Relaxed structures from a DFT study of these cases:
- C on O's site with added H near the interface of amorphous Al2O3 on bixbyite In2O3(001)
- C on O's site near the interface of amorphous Al2O3 on bixbyite In2O3(001)

They can include metastable forms and reference structures, such as a clean host or a free molecule. Learned potentials proposed many of the starting structures, and made any amorphous part.

A periodic cell (Al44CHIn48O137, charge +7), relaxed in HSE06:
231
Lattice="10.1571 0 0 0 10.1571 0 0 0 26.5713" pbc="T T T"
O 1.604 1.129 0.044
O 6.478 3.95 0.226
O 3.904 9.566 0.33
O 1.991 4.579 0.511
In 2.761 7.9 0.623
In 10.115 5.077 0.659
In 0.172 9.77 0.918
In 7.917 2.671 0.985
In 5.22 5.409 1.024
In 7.483 7.763 0.982
In 5.339 0.589 1.188
In 2.717 2.729 1.252
O 9.314 1.171 1.99
O 3.879 6.844 2.091
O 6.247 9.084 2.094
O 0.705 6.3 2.2
O 1.661 9.064 2.303
O 4.173 4.125 2.364
O 8.814 4.068 2.39
O 6.706 6.301 2.407
O 8.952 8.65 2.361
O 6.581 1.721 2.574
In 2.434 5.37 2.718
O 3.798 1.323 2.815
O 1.625 3.412 3.107
In 7.802 0.067 3.201
In 9.865 2.551 3.478
In 5.484 7.696 3.502
In 0.281 7.791 3.489
In 5.151 2.8 3.571
In 7.879 5.239 3.836
In 2.576 10.135 3.833
O 4.034 8.654 4.735
O 8.681 1.21 4.78
O 1.267 1.466 4.792
O 6.591 3.743 4.767
O 9.136 6.724 4.794
O 6.865 9.086 4.765
O 2.017 5.696 4.873
O 6.327 6.456 5.126
O 1.256 8.854 5.102
O 9.387 3.905 5.237
In 1.919 3.443 5.25
O 4.035 3.418 5.516
In 2.695 7.437 5.94
O 3.676 0.922 6.035
H 4.128 2.585 6.015
In 0.026 0.332 6.065
In 5.473 9.816 6.092
In 7.857 2.652 6.191
In 5.44 4.979 6.209
In 7.756 7.69 6.185
In 0.042 5.564 6.267
C 3.02 0.314 6.945
O 6.406 1.292 7.086
O 9.12 9.056 7.134
O 1.377 4.002 7.207
O 4.069 6.263 7.196
O 3.483 9.353 7.383
O 1.965 0.796 7.464
O 8.652 6.276 7.545
O 1.283 6.845 7.484
O 9.283 1.671 7.558
O 6.651 4.01 7.587
O 6.328 8.646 7.601
In 7.812 0.131 8.442
In 2.51 5.454 8.536
In 0.458 2.792 8.807
In 9.948 7.798 8.803
In 5.727 2.606 8.922
In 4.974 7.728 8.915
In 7.771 5.242 9.195
In 2.632 0.165 9.549
O 3.98 1.865 9.777
O 6.86 1.225 9.948
O 9.082 3.679 9.858
O 1.689 4.199 9.943
O 6.483 6.793 9.925
O 1.376 8.684 9.86
O 8.778 9.203 9.926
O 3.653 6.449 9.954
O 1.2 1.461 10.283
O 6.38 4.054 10.333
O 9.239 6.439 10.295
O 4.205 9.194 10.258
In 7.848 2.741 11.383
In 2.718 2.81 11.396
In 0.149 4.964 11.402
In 5.316 5.614 11.434
In 2.696 7.827 11.419
In 7.793 7.797 11.405
In 0.111 10.016 11.407
In 5.24 0.544 11.461
O 4.145 4.112 12.225
O 6.354 9.158 12.24
O 9.206 1.405 12.388
O 1.255 6.515 12.365
O 1.858 9.438 12.442
O 6.441 1.863 12.623
O 3.669 1.407 12.748
O 1.373 3.747 12.729
O 8.778 4.183 12.662
O 6.854 6.378 12.659
O 4.074 6.901 12.707
O 9.168 8.752 12.68
In 7.719 0.157 13.497
In 2.713 5.37 13.522
In 4.953 2.811 13.903
In 10.01 2.825 13.974
In 0.423 7.703 13.989
In 5.495 7.783 14.051
In 7.885 5.349 14.249
In 2.512 0.208 14.273
O 3.834 4.324 14.868
O 6.984 8.996 14.895
O 4.144 9.176 14.923
O 8.893 7.008 14.953
O 5.829 1.309 15.145
O 1.097 1.657 15.116
O 6.736 3.628 15.087
O 1.958 6.587 15.139
O 0.92 9.299 15.14
O 8.68 1.212 15.183
O 6.073 6.154 15.294
O 9.374 4.229 15.382
Al 7.259 2.062 15.806
Al 4.767 0.247 16.041
Al 8.016 8.147 15.979
Al 10.1 0.307 16.084
O 3.353 1.281 16.222
Al 6.092 4.759 16.323
O 1.652 3.98 16.48
Al 3.242 4.747 16.466
Al 1.911 2.162 16.757
Al 0.058 4.779 16.818
Al 1.81 7.121 16.826
O 9.166 9.111 16.919
O 4.741 3.993 17.192
O 0.21 6.485 17.316
O 7.049 7.642 17.346
O 7.538 4.9 17.413
O 0.637 1.14 17.546
O 5.646 10.034 17.491
O 7.35 2.125 17.556
O 3.138 6.141 17.574
O 1.521 8.537 17.871
Al 9.894 8.159 18.309
O 9.823 3.954 18.419
Al 7.494 6.347 18.409
Al 5.897 8.491 18.425
O 2.468 2.845 18.518
Al 8.057 3.493 18.472
Al 6.561 0.891 18.695
Al 4.203 3.188 18.668
O 4.231 8.205 18.894
O 5.957 6.465 19.23
Al 2.624 8.771 19.216
Al 0.775 0.743 19.283
Al 3.917 6.416 19.311
O 5.041 1.802 19.414
O 8.805 6.995 19.426
Al 1.142 3.593 19.501
O 6.877 9.451 19.52
O 9.811 9.521 19.601
O 2.472 0.278 19.749
O 6.929 3.916 19.732
O 4.237 4.571 19.734
O 7.754 1.475 20.021
O 2.251 7.269 20.062
O 0.336 2.188 20.248
Al 5.94 5.261 20.604
Al 8.277 9.88 20.601
O 1.853 4.717 20.688
Al 3.95 1.016 20.777
Al 6.533 2.554 20.921
O 4.403 6.339 21.203
Al 8.521 6.839 21.217
Al 1.556 6.344 21.368
Al 3.654 4.244 21.519
Al 9.352 2.295 21.649
O 3.119 2.437 21.571
O 5.568 1.215 21.739
O 7.276 5.736 21.71
O 7.881 8.435 21.739
O 5.473 3.93 21.808
O 3.738 9.511 21.792
O 9.201 0.55 22.021
O 10.027 6.189 21.956
O 7.818 2.98 22.108
Al 3.99 7.747 22.141
O 0.256 3.375 22.671
O 2.362 7.291 22.712
Al 1.96 2.827 22.968
Al 6.92 4.25 23.033
O 1.517 0.976 23.068
Al 2.966 0.005 23.213
O 2.888 4.46 23.159
Al 6.914 8.382 23.237
Al 9.968 4.989 23.339
Al 0.027 0.063 23.369
Al 5.721 1.229 23.463
O 5.206 7.789 23.468
O 0.156 8.545 23.905
O 6.873 10.056 23.952
O 8.42 4.755 24.097
O 4.105 0.964 24.161
O 6.181 2.739 24.199
O 6.051 5.361 24.168
O 7.924 7.462 24.33
Al 1.749 7.644 24.38
O 0.881 5.805 24.583
O 2.545 9.29 24.659
O 9.519 0.987 24.808
O 1.791 3.054 24.809
Al 4.872 6.499 24.785
Al 2.473 4.795 25.011
Al 7.475 5.899 25.082
Al 7.912 0.342 25.306
O 3.153 6.795 25.305
Al 9.428 7.805 25.288
Al 0.494 2.172 25.553
Al 5.317 3.271 25.607
Al 3.229 0.516 25.707
O 4.185 4.633 25.71
O 6.024 6.824 26.213
O 0.85 8.019 26.313
O 8.592 9.132 26.253
O 8.721 6.388 26.404
O 6.968 1.13 26.506
O 4.233 2.015 26.528
O 9.628 3.202 26.491

A periodic cell (Al44CHIn48O137, charge +5), relaxed in HSE06:
231
Lattice="10.1571 0 0 0 10.1571 0 0 0 26.5713" pbc="T T T"
O 1.606 1.093 0.015
O 6.55 3.991 0.16
O 1.989 4.479 0.263
O 3.897 9.469 0.322
In 0.078 5.046 0.793
In 2.719 7.772 0.825
In 7.57 7.748 1.047
In 0.233 9.786 1.004
In 7.928 2.689 1.056
In 5.299 5.394 1.116
In 5.314 0.577 1.173
In 2.75 2.767 1.204
O 9.361 1.215 2.058
O 1.154 6.346 2.102
O 6.308 9.099 2.083
O 4.236 4.047 2.266
O 3.987 6.797 2.265
O 8.884 4.146 2.409
O 6.764 6.33 2.443
O 9.058 8.633 2.421
O 1.725 9.107 2.389
O 3.728 1.302 2.553
O 6.551 1.741 2.583
O 1.655 3.427 2.942
In 7.824 0.104 3.188
In 2.66 5.264 3.18
In 10.016 2.666 3.534
In 0.467 7.708 3.529
In 5.493 7.78 3.53
In 5.007 2.675 3.679
In 2.683 0.097 3.897
In 7.868 5.258 3.874
O 8.721 1.293 4.74
O 6.531 3.756 4.744
O 1.759 6.297 4.849
O 9.109 6.8 4.769
O 4.022 8.727 4.769
O 6.807 9.245 4.805
O 1.304 1.552 4.932
O 3.786 4.216 4.986
O 6.324 6.551 5.127
O 9.306 4.022 5.217
O 1.219 9.034 5.156
O 4.125 1.406 5.263
In 2.582 2.831 5.84
In 10.104 0.33 5.97
In 7.871 2.731 6.065
In 5.345 5.05 6.068
In 0.15 5.609 6.142
In 2.657 7.731 6.122
In 7.72 7.798 6.112
In 5.259 10.014 6.095
O 6.543 1.399 7.085
O 1.42 4.029 7.222
O 9.098 9.1 7.15
O 4.063 6.257 7.286
O 9.355 1.674 7.543
O 6.773 4.239 7.461
O 8.683 6.372 7.521
O 3.475 9.154 7.546
O 1.251 6.848 7.599
O 6.3 8.805 7.565
O 2.93 1.887 7.902
In 7.738 0.145 8.372
In 2.493 5.439 8.534
C 3.834 2.261 8.694
In 5.94 2.779 8.65
In 4.814 7.826 8.719
In 9.836 7.773 8.736
In 0.399 2.848 8.768
In 7.715 5.352 9.095
In 2.491 10.071 9.14
O 9.007 3.717 9.842
O 6.351 6.895 9.829
O 6.717 1.294 9.922
O 3.79 1.784 9.886
O 1.204 8.655 9.924
O 8.655 9.225 9.905
O 1.63 4.159 10.017
O 3.557 6.497 9.997
O 1.17 1.332 10.154
O 6.324 4.119 10.298
O 9.119 6.472 10.339
O 4.022 9.239 10.333
In 7.75 2.75 11.338
In 5.206 5.753 11.293
In 7.66 7.832 11.323
In 0.005 10.022 11.3
In 5.171 0.497 11.416
H 4.887 3.434 11.398
In 0.031 4.971 11.373
In 2.62 7.857 11.416
In 2.408 2.636 11.48
O 4.199 3.899 11.898
O 6.234 9.137 12.271
O 9.132 1.425 12.352
O 1.131 6.508 12.433
O 6.31 1.867 12.601
O 6.738 6.389 12.617
O 9 8.835 12.621
O 1.628 9.31 12.575
O 8.693 4.158 12.654
O 3.949 6.802 12.723
O 3.554 1.351 12.753
O 1.28 3.758 12.779
In 7.594 0.146 13.511
In 2.546 5.393 13.565
In 0.259 7.868 13.834
In 4.868 2.651 14.024
In 9.919 2.754 13.991
In 5.457 7.699 14.041
In 7.816 5.318 14.211
In 2.476 0.113 14.309
O 3.72 4.194 14.71
O 8.875 6.983 14.874
O 6.956 8.904 14.894
O 4.122 9.096 14.912
O 1.046 1.541 15.089
O 6.671 3.543 15.106
O 8.655 1.15 15.173
O 5.855 1.163 15.152
O 6.043 6.068 15.277
O 0.958 9.127 15.266
O 9.291 4.175 15.361
O 2.292 6.332 15.402
Al 7.244 2.002 15.824
Al 8.004 8.079 15.989
Al 4.761 0.124 16.072
Al 10.103 0.232 16.106
O 3.361 1.235 16.149
Al 3.116 4.853 16.341
O 1.589 3.896 16.402
Al 6.087 4.705 16.357
Al 1.912 2.127 16.748
Al 0.002 4.697 16.802
Al 1.739 7.045 16.936
O 9.129 9.081 16.927
O 4.633 4.026 17.098
O 0.107 6.423 17.231
O 7.527 4.821 17.433
O 7.075 7.55 17.358
O 0.651 1.084 17.538
O 5.588 9.889 17.537
O 7.288 2.055 17.555
O 2.931 5.982 17.774
O 1.464 8.466 17.959
O 9.795 3.889 18.404
Al 7.585 6.277 18.438
Al 9.84 8.18 18.372
O 2.441 2.822 18.482
Al 8.033 3.38 18.521
Al 5.888 8.308 18.545
Al 4.169 3.205 18.62
Al 6.484 0.814 18.713
O 4.169 8.049 18.915
Al 0.767 0.731 19.3
O 4.983 1.776 19.349
O 6.122 6.534 19.337
Al 2.609 8.73 19.292
Al 3.642 6.31 19.433
Al 1.138 3.586 19.495
O 8.877 6.978 19.454
O 6.841 9.408 19.562
O 9.762 9.55 19.608
O 2.463 0.258 19.734
O 6.911 3.911 19.732
O 4.275 4.554 19.72
O 7.71 1.474 19.973
O 0.324 2.182 20.239
O 2.155 7.281 20.171
O 1.883 4.753 20.607
Al 5.949 5.285 20.622
Al 8.239 9.874 20.646
Al 3.956 1.003 20.772
Al 6.54 2.566 20.941
O 4.352 6.305 21.213
Al 8.536 6.823 21.264
O 3.122 2.432 21.522
Al 3.686 4.213 21.532
Al 1.568 6.302 21.503
O 5.577 1.211 21.717
Al 9.377 2.288 21.687
O 7.3 5.704 21.726
O 5.486 3.927 21.809
O 7.88 8.412 21.779
O 3.748 9.475 21.759
O 9.175 0.545 22.024
O 10.027 6.155 21.996
O 7.836 2.975 22.095
Al 4.01 7.718 22.212
O 0.269 3.395 22.62
O 2.39 7.284 22.789
O 1.501 0.935 22.938
Al 1.95 2.794 22.935
Al 6.948 4.235 23.074
O 2.838 4.455 23.096
Al 2.947 10.135 23.183
Al 6.933 8.331 23.317
Al 0.026 0.038 23.381
Al 9.978 4.971 23.397
Al 5.727 1.192 23.466
O 5.226 7.749 23.505
O 0.146 8.528 23.919
O 6.894 10.034 23.974
O 4.105 0.918 24.11
O 8.439 4.704 24.139
O 6.188 2.723 24.163
O 6.105 5.373 24.164
O 7.953 7.411 24.392
Al 1.775 7.642 24.488
O 0.916 5.799 24.562
O 2.516 9.305 24.627
O 1.771 2.977 24.721
O 9.523 1.001 24.781
Al 4.868 6.403 24.879
Al 2.447 4.734 25.049
Al 7.499 5.837 25.183
Al 7.936 0.345 25.343
Al 9.454 7.798 25.343
O 3.176 6.82 25.4
Al 0.5 2.163 25.592
Al 5.349 3.257 25.601
O 4.227 4.636 25.603
Al 3.234 0.451 25.715
O 6.074 6.767 26.263
O 0.882 8.036 26.313
O 8.624 9.142 26.29
O 4.255 1.989 26.433
O 6.986 1.159 26.516
O 9.633 3.195 26.526
O 8.8 6.358 26.468

A periodic cell (Al44CHIn48O137, charge +5), relaxed in HSE06:
231
Lattice="10.1571 0 0 0 10.1571 0 0 0 26.5713" pbc="T T T"
O 1.602 1.082 0.012
O 6.552 3.976 0.159
O 1.984 4.472 0.268
O 3.894 9.453 0.315
In 0.069 5.033 0.796
In 2.714 7.76 0.823
In 7.568 7.733 1.049
In 0.228 9.777 1.009
In 7.924 2.674 1.065
In 5.292 5.378 1.104
In 5.31 0.558 1.171
In 2.74 2.748 1.198
O 9.356 1.201 2.076
O 1.143 6.33 2.104
O 6.304 9.081 2.084
O 4.231 4.021 2.243
O 3.98 6.774 2.25
O 8.876 4.129 2.422
O 6.758 6.308 2.443
O 9.051 8.619 2.425
O 1.717 9.09 2.389
O 3.717 1.284 2.537
O 6.546 1.722 2.584
O 1.65 3.399 2.956
In 7.815 0.087 3.197
In 2.657 5.243 3.165
In 0.456 7.689 3.531
In 5.49 7.75 3.524
In 10.004 2.652 3.552
In 4.994 2.656 3.665
In 2.682 0.078 3.896
In 7.85 5.234 3.886
O 4.015 8.687 4.739
O 8.703 1.275 4.763
O 6.517 3.718 4.761
O 1.74 6.257 4.848
O 9.1 6.777 4.772
O 6.797 9.226 4.81
O 3.787 4.22 4.934
O 1.295 1.54 4.962
O 6.319 6.516 5.133
O 4.091 1.355 5.232
O 9.278 3.997 5.238
O 1.214 9.014 5.154
In 2.591 2.846 5.807
In 10.098 0.312 5.977
In 7.843 2.704 6.096
In 5.334 5.01 6.076
In 2.658 7.687 6.094
In 7.713 7.776 6.112
In 5.239 9.985 6.093
In 0.135 5.58 6.15
O 6.493 1.392 7.142
O 9.097 9.079 7.148
O 1.403 3.961 7.237
O 4.061 6.223 7.282
O 6.736 4.21 7.503
O 8.68 6.356 7.524
O 3.51 9.104 7.474
O 9.336 1.647 7.575
O 1.252 6.81 7.596
O 6.314 8.787 7.563
O 3.824 2.72 7.732
In 7.737 0.126 8.378
In 2.509 5.408 8.527
C 3.441 1.947 8.648
In 5.959 2.755 8.741
In 4.816 7.817 8.699
In 9.854 7.77 8.729
In 0.378 2.842 8.799
In 2.506 10.11 9.026
In 7.711 5.36 9.102
O 4.032 2.127 9.784
O 6.358 6.914 9.833
O 8.999 3.729 9.856
O 1.233 8.72 9.861
O 8.683 9.231 9.906
O 6.75 1.27 9.966
O 1.63 4.188 10.024
O 3.562 6.526 9.986
O 1.21 1.395 10.214
O 6.333 4.14 10.331
O 9.129 6.486 10.336
O 4.016 9.319 10.282
In 5.215 5.796 11.303
In 7.678 7.856 11.322
In 0.032 10.06 11.293
In 5.172 0.512 11.422
In 7.768 2.771 11.371
H 4.908 3.498 11.412
In 0.049 4.999 11.379
In 2.632 7.909 11.38
In 2.448 2.684 11.478
O 4.225 3.943 11.939
O 6.238 9.151 12.271
O 9.147 1.448 12.367
O 1.15 6.547 12.414
O 6.319 1.882 12.611
O 6.755 6.416 12.621
O 9.018 8.864 12.614
O 1.642 9.335 12.562
O 3.571 1.378 12.74
O 8.715 4.187 12.665
O 3.957 6.856 12.711
O 1.304 3.795 12.784
In 7.609 0.168 13.509
In 2.566 5.435 13.557
In 0.272 7.891 13.825
In 4.881 2.682 14.027
In 9.944 2.785 13.995
In 5.47 7.728 14.039
In 7.828 5.342 14.218
In 2.485 0.137 14.303
O 3.73 4.227 14.71
O 8.889 7.007 14.873
O 6.97 8.928 14.893
O 4.132 9.124 14.906
O 1.06 1.564 15.089
O 6.683 3.566 15.105
O 5.862 1.19 15.155
O 8.667 1.17 15.176
O 6.05 6.091 15.276
O 0.964 9.154 15.255
O 9.301 4.196 15.369
O 2.293 6.355 15.399
Al 7.256 2.023 15.824
Al 8.014 8.1 15.988
Al 4.769 0.149 16.07
Al 10.109 0.251 16.104
O 3.37 1.258 16.149
Al 3.124 4.871 16.337
O 1.599 3.915 16.407
Al 6.091 4.725 16.355
Al 1.919 2.145 16.751
Al 0.013 4.717 16.808
Al 1.752 7.064 16.937
O 9.141 9.096 16.926
O 4.641 4.038 17.097
O 0.12 6.442 17.24
O 7.532 4.837 17.431
O 7.081 7.567 17.355
O 0.657 1.1 17.536
O 5.597 9.906 17.531
O 7.298 2.07 17.555
O 2.953 6.005 17.766
O 1.472 8.484 17.957
O 9.801 3.904 18.407
Al 7.581 6.292 18.437
Al 9.847 8.185 18.369
O 2.446 2.832 18.483
Al 8.039 3.398 18.518
Al 5.891 8.327 18.536
Al 4.175 3.216 18.618
Al 6.494 0.827 18.712
O 4.176 8.074 18.915
Al 0.77 0.738 19.297
O 4.989 1.787 19.349
O 6.106 6.535 19.322
Al 2.612 8.741 19.295
Al 3.672 6.329 19.425
Al 1.142 3.59 19.499
O 8.873 6.987 19.453
O 6.846 9.416 19.558
O 9.767 9.554 19.606
O 2.465 0.269 19.735
O 6.913 3.917 19.729
O 4.275 4.562 19.721
O 7.715 1.478 19.976
O 0.324 2.186 20.237
O 2.164 7.282 20.161
O 1.883 4.751 20.617
Al 5.949 5.289 20.621
Al 8.242 9.878 20.645
Al 3.958 1.009 20.77
Al 6.54 2.569 20.938
O 4.362 6.316 21.211
Al 8.537 6.828 21.263
O 3.122 2.433 21.523
Al 3.684 4.214 21.532
Al 1.568 6.308 21.492
O 5.579 1.212 21.714
Al 9.377 2.29 21.685
O 7.299 5.71 21.721
O 5.486 3.929 21.806
O 7.88 8.416 21.778
O 3.747 9.476 21.755
O 9.177 0.547 22.023
O 10.028 6.158 21.99
O 7.836 2.978 22.092
Al 4.012 7.721 22.213
O 0.271 3.396 22.619
O 2.389 7.282 22.781
O 1.5 0.935 22.941
Al 1.951 2.795 22.939
Al 6.946 4.231 23.073
O 2.848 4.449 23.104
Al 2.945 10.134 23.179
Al 6.934 8.329 23.315
Al 0.024 0.037 23.381
Al 9.978 4.971 23.391
Al 5.727 1.188 23.463
O 5.226 7.749 23.507
O 0.145 8.526 23.918
O 6.893 10.031 23.974
O 4.105 0.912 24.105
O 8.439 4.703 24.135
O 6.187 2.719 24.161
O 6.104 5.371 24.16
O 7.954 7.408 24.391
Al 1.773 7.635 24.481
O 0.913 5.799 24.559
O 2.519 9.295 24.62
O 1.766 2.977 24.725
O 9.519 0.996 24.781
Al 4.869 6.399 24.876
Al 2.449 4.734 25.052
Al 7.498 5.834 25.179
Al 7.935 0.337 25.345
Al 9.456 7.792 25.343
O 3.172 6.804 25.391
Al 0.497 2.156 25.592
Al 5.348 3.242 25.603
O 4.231 4.626 25.611
Al 3.235 0.439 25.711
O 6.075 6.759 26.26
O 0.883 8.029 26.311
O 8.624 9.135 26.293
O 4.252 1.973 26.427
O 6.983 1.147 26.518
O 9.63 3.18 26.535
O 8.799 6.35 26.467

A periodic cell (Al44CHIn48O137, charge +3), relaxed in HSE06:
231
Lattice="10.1571 0 0 0 10.1571 0 0 0 26.5713" pbc="T T T"
O 1.596 1.083 0.008
O 6.53 3.963 0.189
O 1.976 4.486 0.237
O 3.883 9.445 0.334
In 0.079 5.008 0.86
In 2.697 7.74 0.856
In 0.232 9.78 1.03
In 7.917 2.666 1.091
In 5.303 5.383 1.148
In 7.583 7.728 1.072
In 5.297 0.555 1.201
In 2.744 2.776 1.199
O 9.35 1.203 2.072
O 1.174 6.354 2.109
O 6.311 9.078 2.089
O 4.224 4.033 2.29
O 3.995 6.774 2.276
O 8.861 4.132 2.424
O 9.067 8.619 2.436
O 1.727 9.105 2.403
O 6.774 6.313 2.458
O 3.705 1.303 2.553
O 6.534 1.711 2.601
O 1.573 3.475 2.833
In 7.82 0.085 3.226
In 2.661 5.239 3.231
In 10.02 2.655 3.574
In 0.483 7.704 3.564
In 5.511 7.759 3.563
In 4.988 2.649 3.719
In 2.697 0.094 3.93
In 7.861 5.237 3.917
O 6.526 3.721 4.749
O 8.737 1.278 4.751
O 9.121 6.787 4.779
O 4.028 8.696 4.76
O 6.806 9.199 4.814
O 1.328 1.588 4.939
O 1.768 6.301 4.855
O 3.768 4.14 5.028
O 6.338 6.501 5.146
O 9.298 4.017 5.213
O 1.247 9.048 5.167
O 4.133 1.341 5.263
In 10.135 0.343 6
In 2.633 2.745 6.018
In 7.883 2.717 6.107
In 5.344 5.005 6.108
In 0.158 5.59 6.173
In 2.688 7.726 6.152
In 7.733 7.769 6.152
In 5.255 9.967 6.157
O 6.576 1.333 7.061
O 9.127 9.089 7.147
O 1.4 4.068 7.237
O 4.063 6.24 7.279
O 9.387 1.68 7.54
O 6.801 4.179 7.455
O 8.706 6.354 7.535
O 3.551 9.134 7.54
O 1.256 6.882 7.585
O 6.346 8.752 7.587
O 2.876 1.848 7.956
In 7.774 0.131 8.384
In 5.883 2.7 8.64
In 2.465 5.484 8.565
C 3.767 2.511 8.818
In 0.459 2.824 8.809
In 4.842 7.803 8.768
In 9.873 7.784 8.77
H 3.355 3.498 9.045
In 7.733 5.314 9.109
In 2.599 0.026 9.152
O 9.035 3.7 9.842
O 6.77 1.271 9.906
O 6.367 6.851 9.855
O 1.28 8.71 9.886
O 8.692 9.212 9.912
O 3.788 1.808 10.036
O 1.592 4.23 10.047
O 3.58 6.484 10.002
O 1.165 1.355 10.208
O 6.363 4.099 10.267
O 9.146 6.468 10.341
O 4.073 9.227 10.326
In 7.756 2.759 11.312
In 5.217 5.611 11.324
In 7.666 7.817 11.325
In 0.052 10.031 11.306
In 5.177 0.555 11.384
In 0.053 4.969 11.402
In 2.662 7.879 11.403
In 2.52 2.71 11.514
O 4.048 4.08 12.165
O 6.261 9.17 12.242
O 9.139 1.419 12.363
O 1.197 6.495 12.424
O 6.367 1.859 12.598
O 6.759 6.381 12.622
O 9.045 8.809 12.618
O 1.65 9.302 12.598
O 8.69 4.163 12.665
O 4.007 6.898 12.711
O 3.583 1.344 12.823
O 1.261 3.728 12.805
In 7.636 0.165 13.458
In 2.699 5.336 13.471
In 0.329 7.833 13.833
In 4.896 2.773 13.876
In 9.916 2.773 13.988
In 5.468 7.76 14
In 7.832 5.35 14.211
In 2.488 0.138 14.317
O 3.783 4.236 14.826
O 8.893 7.013 14.892
O 6.962 8.966 14.875
O 4.125 9.118 14.957
O 1.033 1.554 15.119
O 6.691 3.596 15.086
O 8.638 1.173 15.183
O 5.787 1.27 15.151
O 6.056 6.138 15.28
O 2.215 6.329 15.343
O 0.973 9.123 15.294
O 9.313 4.21 15.381
Al 7.214 2.033 15.803
Al 7.991 8.115 15.961
Al 4.743 0.199 16.061
Al 10.096 0.251 16.1
O 3.31 1.214 16.252
Al 6.03 4.735 16.306
Al 3.105 4.904 16.344
O 1.6 3.925 16.475
Al 1.888 2.141 16.772
Al 0.028 4.755 16.801
Al 1.763 7.135 16.864
O 9.117 9.096 16.925
O 4.637 4.062 17.158
O 0.145 6.479 17.268
O 7.04 7.614 17.346
O 7.479 4.873 17.408
O 5.621 9.976 17.509
O 0.608 1.109 17.556
O 7.299 2.099 17.552
O 3.018 6.112 17.712
O 1.457 8.514 17.956
Al 9.834 8.157 18.337
O 9.775 3.946 18.409
Al 7.483 6.317 18.411
O 2.421 2.818 18.529
Al 8.011 3.469 18.466
Al 5.867 8.419 18.473
Al 4.146 3.218 18.631
Al 6.505 0.863 18.709
O 4.181 8.179 18.914
Al 0.738 0.727 19.299
O 5.966 6.495 19.254
Al 2.586 8.75 19.288
O 4.986 1.802 19.38
Al 3.807 6.393 19.367
O 8.789 6.983 19.431
Al 1.104 3.59 19.5
O 6.829 9.426 19.551
O 9.748 9.525 19.613
O 6.898 3.916 19.726
O 4.228 4.564 19.746
O 2.431 0.268 19.768
O 7.699 1.462 20.01
O 2.205 7.267 20.14
O 0.287 2.182 20.235
Al 5.918 5.275 20.62
Al 8.224 9.872 20.642
O 1.834 4.722 20.652
Al 3.939 1.004 20.778
Al 6.513 2.563 20.933
O 4.389 6.344 21.211
Al 8.515 6.831 21.242
O 3.104 2.422 21.542
Al 3.646 4.207 21.523
Al 1.567 6.313 21.459
O 5.559 1.213 21.735
Al 9.34 2.285 21.672
O 7.276 5.717 21.698
O 5.462 3.928 21.811
O 7.857 8.413 21.779
O 3.741 9.484 21.776
O 9.162 0.541 22.03
O 10.016 6.176 21.964
O 7.806 2.979 22.096
Al 4.006 7.727 22.218
O 0.239 3.391 22.615
O 2.378 7.282 22.769
Al 1.922 2.797 22.937
O 1.486 0.934 22.957
Al 6.925 4.231 23.075
O 2.834 4.447 23.107
Al 2.939 10.144 23.193
Al 6.922 8.33 23.325
Al 0.009 0.041 23.389
Al 9.969 4.984 23.369
Al 5.717 1.192 23.479
O 5.215 7.754 23.523
O 0.138 8.532 23.926
O 6.885 10.033 23.986
O 4.098 0.913 24.13
O 8.431 4.717 24.119
O 6.175 2.724 24.176
O 6.104 5.381 24.163
O 7.951 7.417 24.401
O 0.904 5.815 24.532
Al 1.769 7.631 24.476
O 2.519 9.289 24.624
O 1.741 2.982 24.718
O 9.504 0.998 24.79
Al 4.862 6.388 24.894
Al 2.437 4.742 25.039
Al 7.501 5.842 25.183
Al 7.925 0.333 25.362
O 3.163 6.798 25.389
Al 9.459 7.79 25.358
Al 0.483 2.161 25.6
Al 5.337 3.238 25.624
O 4.225 4.621 25.603
Al 3.223 0.429 25.731
O 6.076 6.746 26.273
O 0.882 8.035 26.317
O 8.62 9.132 26.303
O 4.243 1.972 26.445
O 6.965 1.147 26.525
O 9.611 3.183 26.538
O 8.806 6.342 26.475
